## CaH2PbO2Br2(010) surface in #8, 9.7 Å film
LDA results
remark: doubtful: it includes the strain energy of another functional's geometry
surface formation energy: 0.56 J/m^2

## Ti5CrSi2 in #115
r2SCAN results
mean atomic volume: 14.7 Å3/atom

## Hf3Ti3C2N4 in #156, tungsten substituting for hafnium (site 3 of 3), 1 in 12
HSE06 results
density of states within about 0.4 eV of the Fermi energy: 0.256 states/eV per atom

## Cs4PtO4(100) surface in #87, 8.5 Å film
SevenNet-l3i5 (machine-learned potential) results
surface formation energy: 0.21 J/m^2